Computed values

## C$_{2}$H$_{6}$/Mo(110)
optB88-vdW//rev-vdW-DF2 results
remark: the same calculation in rev-vdW-DF2 missed its lab check on binding energies
adsorption free energy in the harmonic approximation at 200 °C and 10 Pa: 0.66 eV
adsorption free energy in the harmonic approximation at 300 °C and 10 Pa: 0.85 eV
adsorption free energy in the harmonic approximation at 400 °C and 10 Pa: 1.03 eV

## SiH$_{2}$Cl$_{2}$ adsorbed on the NiSi (010) facet terminated by nickel and silicon (b axis shortest, c axis longest)
r2SCAN+rVV10//rev-vdW-DF2 results
remark: the same calculation in rev-vdW-DF2 missed its lab check on binding energies
adsorption free energy in the harmonic approximation at 200 °C and 10 Pa: 0.11 eV
adsorption free energy in the harmonic approximation at 300 °C and 10 Pa: 0.37 eV
adsorption free energy in the harmonic approximation at 400 °C and 10 Pa: 0.62 eV

## SiCl$_{2}$I$_{2}$ on the Si-terminated C49-TiSi$_{2}$(021) surface (a < c < b)
rev-vdW-DF2 results
remark: this method missed its lab check on binding energies
adsorption free energy in the harmonic approximation at 200 °C and 10 Pa: 0.68 eV
adsorption free energy in the harmonic approximation at 300 °C and 10 Pa: 0.93 eV
adsorption free energy in the harmonic approximation at 400 °C and 10 Pa: 1.18 eV

## cyclo[CH$_{2}$CH$_{2}$CH$_{2}$CH$_{2}$CH$_{2}$CH$_{2}$CHCH]* on Ru(0001)
rev-vdW-DF2 results
remark: this method missed its lab check on binding energies
adsorption free energy in the harmonic approximation at 200 °C and 10 Pa: -0.57 eV
adsorption free energy in the harmonic approximation at 300 °C and 10 Pa: -0.28 eV
adsorption free energy in the harmonic approximation at 400 °C and 10 Pa: 0.01 eV

## CH3N(CH3)CH2CHNCH3 adsorbed on Si-terminated CoSi2(111)
rev-vdW-DF2 results
remark: this method missed its lab check on binding energies
adsorption free energy in the harmonic approximation at 200 °C and 10 Pa: -0.47 eV
adsorption free energy in the harmonic approximation at 300 °C and 10 Pa: -0.15 eV
adsorption free energy in the harmonic approximation at 400 °C and 10 Pa: 0.16 eV

## cyclic CH(SiCl$_{3}$)CHCHCHCH adsorbed on Si-terminated NiSi$_{2}$(111)
optB88-vdW//rev-vdW-DF2 results
remark: the same calculation in rev-vdW-DF2 missed its lab check on binding energies
adsorption free energy in the harmonic approximation at 200 °C and 10 Pa: -0.07 eV
adsorption free energy in the harmonic approximation at 300 °C and 10 Pa: 0.24 eV
adsorption free energy in the harmonic approximation at 400 °C and 10 Pa: 0.54 eV

## HCN/Ir(211)
rev-vdW-DF2 results
remark: this method missed its lab check on binding energies
adsorption free energy in the harmonic approximation at 200 °C and 10 Pa: -0.82 eV
adsorption free energy in the harmonic approximation at 300 °C and 10 Pa: -0.58 eV
adsorption free energy in the harmonic approximation at 400 °C and 10 Pa: -0.33 eV

## AlH(CH$_{3}$)Cl adsorbate on the Al/Co-terminated CoAl(110) facet
rev-vdW-DF2 results
remark: this method missed its lab check on binding energies; some starts fell apart, so it may be short-lived
adsorption free energy in the harmonic approximation at 200 °C and 10 Pa: -1.42 eV
adsorption free energy in the harmonic approximation at 300 °C and 10 Pa: -1.16 eV
adsorption free energy in the harmonic approximation at 400 °C and 10 Pa: -0.90 eV

## WO$_{2}$I$_{2}$/W(110)
rev-vdW-DF2 results
remark: this method missed its lab check on binding energies; some starts fell apart, so it may be short-lived
adsorption free energy in the harmonic approximation at 200 °C and 10 Pa: -3.94 eV
adsorption free energy in the harmonic approximation at 300 °C and 10 Pa: -3.64 eV
adsorption free energy in the harmonic approximation at 400 °C and 10 Pa: -3.35 eV

## MeCpH adsorbed on Al/Sc-terminated Al3Sc(111), MeCpH: 1-methylcyclopentadiene
r2SCAN+rVV10//rev-vdW-DF2 results
remark: the same calculation in rev-vdW-DF2 missed its lab check on binding energies
adsorption free energy in the harmonic approximation at 200 °C and 10 Pa: 0.02 eV
adsorption free energy in the harmonic approximation at 300 °C and 10 Pa: 0.30 eV
adsorption free energy in the harmonic approximation at 400 °C and 10 Pa: 0.57 eV

## SiBr$_{3}$CH$_{3}$ on tetragonal MoSi$_{2}$(112) with Si termination
optB88-vdW//rev-vdW-DF2 results
remark: the same calculation in rev-vdW-DF2 missed its lab check on binding energies
adsorption free energy in the harmonic approximation at 200 °C and 10 Pa: 0.65 eV
adsorption free energy in the harmonic approximation at 300 °C and 10 Pa: 0.91 eV
adsorption free energy in the harmonic approximation at 400 °C and 10 Pa: 1.16 eV

## CH2CCH2 adsorbed on Si-terminated IrSi(011) (axes b < a < c)
optB88-vdW//rev-vdW-DF2 results
remark: the same calculation in rev-vdW-DF2 missed its lab check on binding energies
adsorption free energy in the harmonic approximation at 200 °C and 10 Pa: -0.27 eV
adsorption free energy in the harmonic approximation at 300 °C and 10 Pa: 0.01 eV
adsorption free energy in the harmonic approximation at 400 °C and 10 Pa: 0.29 eV

## atomic Cl adsorbate/NiAl(110) (mixed Al/Ni termination)
rev-vdW-DF2 results
remark: this method missed its lab check on binding energies
adsorption free energy in the harmonic approximation at 200 °C and 10 Pa: -2.35 eV
adsorption free energy in the harmonic approximation at 300 °C and 10 Pa: -2.15 eV
adsorption free energy in the harmonic approximation at 400 °C and 10 Pa: -1.95 eV

## CH$_{3}$NH$_{2}$ adsorbate on the N/Ti-terminated TiN(100) facet
optB88-vdW//rev-vdW-DF2 results
remark: the same calculation in rev-vdW-DF2 missed its lab check on binding energies
adsorption free energy in the harmonic approximation at 200 °C and 10 Pa: 0.18 eV
adsorption free energy in the harmonic approximation at 300 °C and 10 Pa: 0.42 eV
adsorption free energy in the harmonic approximation at 400 °C and 10 Pa: 0.66 eV

## AlCl adsorbate on the Al/Rh-terminated RhAl(110) facet
rev-vdW-DF2 results
remark: this method missed its lab check on binding energies
adsorption free energy in the harmonic approximation at 200 °C and 10 Pa: -1.85 eV
adsorption free energy in the harmonic approximation at 300 °C and 10 Pa: -1.61 eV
adsorption free energy in the harmonic approximation at 400 °C and 10 Pa: -1.38 eV

## adsorbed CH$_{3}$NCH$_{2}$ on the silicon-terminated (210) surface of TiSi (indexed with b < c < a)
r2SCAN+rVV10//rev-vdW-DF2 results
remark: the same calculation in rev-vdW-DF2 missed its lab check on binding energies
adsorption free energy in the harmonic approximation at 200 °C and 10 Pa: -0.41 eV
adsorption free energy in the harmonic approximation at 300 °C and 10 Pa: -0.13 eV
adsorption free energy in the harmonic approximation at 400 °C and 10 Pa: 0.14 eV